Computed values

the reaction Mo(C6H6)(CO)* → Mo(C6H6)* + CO* on Mo(110) / harmonic transition-state theory on optB88-vdW//rev-vdW-DF2 (remark: the same calculation in rev-vdW-DF2 missed its lab check on barriers; an earlier saddle may be higher) / log10 of the reverse rate constant in s⁻¹ at 300 °C, per site at unit coverages 12.2